IrO3Sr2 (space group Immm, orthorhombic) / r2SCAN+D3(BJ) / density of states within about 0.2 eV of the Fermi level: 0.254 states/eV per atom
Ag2BaZn2 (space group I4/mmm, tetragonal), (100) surface, thickness t = 7.1 Å / HSE06 (remark: doubtful) / density of states within about 0.2 eV of the Fermi level: 0.355 states/eV per atom
Mo4Nb4W3 (space group C2/m, monoclinic), (110) surface, thickness t = 13.3 Å / r2SCAN+SOC / density of states within about 0.2 eV of the Fermi level: 0.668 states/eV per atom
S2SeY4 (space group R-3m, rhombohedral), (11-20) surface, thickness t = 7.7 Å / HSE06 / density of states within about 0.2 eV of the Fermi level: 0.567 states/eV per atom
TaWMoSe6 (space group Cm), sheet, 2 layers / r2SCAN / density of states within about 0.2 eV of the Fermi level: 0.404 states/eV per atom
TiPd7Cu4 (space group P-3m1), (10-10) surface, 3.7 Å film / r2SCAN / density of states within about 0.2 eV of the Fermi level: 0.749 states/eV per atom
CaRuRhAs2 (space group I-4m2), (100) surface, 8.2 Å film / r2SCAN / density of states within about 0.2 eV of the Fermi level: 0.493 states/eV per atom
Nb3W (space group R-3m, rhombohedral), (0001) surface, thickness t = 5.6 Å / HISS (remark: doubtful) / density of states within about 0.2 eV of the Fermi level: 0.723 states/eV per atom
Ag2Ba (space group P6/mmm, hexagonal), (11-20) surface, thickness t = 12.0 Å / HSE06 / density of states within about 0.2 eV of the Fermi level: 0.312 states/eV per atom
Al3Pt2Rh (space group P4/mmm, tetragonal), (110) surface, thickness t = 4.1 Å / PBEsol / density of states within about 0.2 eV of the Fermi level: 0.578 states/eV per atom
Au4Sc5Zr (space group P4/mmm, tetragonal), (110) surface, thickness t = 9.3 Å / r2SCAN / density of states within about 0.2 eV of the Fermi level: 0.907 states/eV per atom
PdRhSc2 (space group P4/mmm, tetragonal), (110) surface, thickness t = 6.8 Å / vdW-DF-cx (remark: doubtful) / density of states within about 0.2 eV of the Fermi level: 0.569 states/eV per atom
ordered Ta0.5Nb2.5W (space group I4/mmm, tetragonal), (100) surface, thickness t = 11.4 Å / HSE06 / density of states within about 0.2 eV of the Fermi level: 0.780 states/eV per atom
AuMg2Y (space group Cmcm, orthorhombic), (110) surface, thickness t = 12.1 Å / r2SCAN+SOC / density of states within about 0.2 eV of the Fermi level: 0.617 states/eV per atom
Ni4Pt5 (space group I4/mmm, tetragonal), (110) surface, thickness t = 11.3 Å / r2SCAN / density of states within about 0.2 eV of the Fermi level: 1.028 states/eV per atom / spin polarisation near the Fermi level: -61.10 % / largest spin moment on one atom: 1.077 μB
F6RaW (space group R-3m, rhombohedral), (11-20) surface, thickness t = 3.8 Å / PBEsol / density of states within about 0.2 eV of the Fermi level: 1.980 states/eV per atom
MgZr, slab model of the (001) surface, approximately 10 Å thick, {100} in cubic notation, with zinc replacing the outermost magnesium / LDA / density of states within about 0.2 eV of the Fermi level: 1.215 states/eV per atom
AlCaSi (space group I41md, tetragonal), (100) surface, thickness t = 8.4 Å / r2SCAN / density of states within about 0.2 eV of the Fermi level: 0.449 states/eV per atom
Sc3IrRh2Sn3 (space group P-62m), (10-10) surface, 19.2 Å film / rev-vdW-DF2 / density of states within about 0.2 eV of the Fermi level: 0.712 states/eV per atom
LaPd4Sn2 (space group P42/mnm, tetragonal), (100) surface, thickness t = 12.0 Å / r2SCAN / density of states within about 0.2 eV of the Fermi level: 0.493 states/eV per atom
Ta11W (space group Cmmm, orthorhombic), (010) surface, thickness t = 13.9 Å / r2SCAN / density of states within about 0.2 eV of the Fermi level: 1.216 states/eV per atom
Ta8Nb (space group I4/mmm), (110) surface, 20.9 Å film / mBEEF / density of states within about 0.2 eV of the Fermi level: 1.393 states/eV per atom
HfIrMnRh (space group F-43m, cubic), (110) surface, thickness t = 8.9 Å / HISS / density of states within about 0.2 eV of the Fermi level: 0.361 states/eV per atom / spin polarisation near the Fermi level: -1.11 % / largest spin moment on one atom: 4.473 μB
Pd8CuIn2, (100) film, about 13 Å thick (on the ordered crystal's own axes), with Sn for the outermost In / PBEsol (remark: doubtful) / density of states within about 0.2 eV of the Fermi level: 0.582 states/eV per atom